Calculated properties

r²SCAN gives Ti2VPdN (P4/mmm) a CIELAB lightness of 80, a colour parameter a* of -2, a b* value of 2 and a CIELAB chroma of 3.
r²SCAN predicts that La$_{4}$ScAg$_{3}$ (Pmmm) has a calculated band-gap energy of 0.00 eV.
r²SCAN+U predicts that EuCd$_{2}$As$_{2}$ (P$\bar{3}$m1) has a mean local plus induced spin moment per Eu atom of 6.99 Bohr magnetons.
r²SCAN gives Zr$_{2}$RhZn (P4/mmm) a CIELAB lightness of 80, a colour parameter a* of -3, a b* value of 11 and a CIELAB chroma of 12.
GW (G0W0@r²SCAN) gives ZnPtF6 (R-3) a calculated min. direct gap of 5.71 eV, a QP weight at the VBM of 0.77, a quasiparticle weight at the conduction band minimum of 0.79, a calculated E$_{g}$ (with SOC) of 5.58 eV and a calculated spin-orbit-corrected direct band-gap energy of 5.61 eV.
r²SCAN gives SrZnOS (Pnma) a nearest-neighbour bond length d(Zn–O) of 1.92 angstrom, a nearest-neighbour bond length d(Sr–O) of 2.41 angstrom and a nearest-neighbour bond length d(Zn–S) of 2.41 angstrom.
r²SCAN+rVV10 predicts that C13H16N4O4S (P-1) has an E$_{hull}$ of 258 meV per atom, an E$_{coh}$ per atom of 4.72 eV/atom and a ρ of 1.51 g/cc.
r²SCAN gives BaGa$_{2}$Sn$_{4}$ (Cmmm) a Ga–Ga nearest-neighbor distance of 2.61 angstrom, a nearest-neighbour bond length d(Ga–Sn) of 2.92 angstrom, a Sn–Sn nearest-neighbor distance of 3.00 angstrom and a nearest-neighbour bond length d(Ba–Sn) of 3.55 angstrom.
r²SCAN predicts that CaZn$_{3}$In (Cmme) has an absolute value of the nuclear quadrupole coupling constant of indium of 101 MHz and a position of the highest-frequency peak in the indium NQR spectrum of 16.5 MHz.
r²SCAN+U predicts that sarcopside Fe3(PO4)2 (P21/c) has a ⟨q$_{Bader}$⟩(Fe) of 1.53 e, a ⟨q$_{Bader}$⟩(P) of 3.86 e and a ⟨q$_{Bader}$⟩(O) of -1.54 e.
r²SCAN+rVV10 predicts that SrSnBr4 (P2/m) has a Sr-site V$_{zz}$ of 2.45 ×10²¹ V/m², an electric field gradient asymmetry η at the strontium nucleus of 0.29, an absolute value of the nuclear quadrupole coupling constant of strontium of 18.1 MHz, a position of the highest-frequency peak in the strontium NQR spectrum of 3.00 MHz, a Sn-site V$_{zz}$ of 2.54 ×10²¹ V/m² and an electric field gradient asymmetry η at the tin nucleus of 0.04.
r²SCAN+U gives Mg$_{6}$VO$_{8}$ (Fm$\bar{3}$m) a number of electrons in occupied 3d states per V atom of 2.9, a barycentre of the filled part of the V 3d band referenced to the valence band edge E$_{v}$ of -3.89 eV, a number of electrons in occupied 2p states per O atom of 5.4 and a barycentre of the filled part of the O 2p band referenced to the valence band edge E$_{v}$ of -3.75 eV.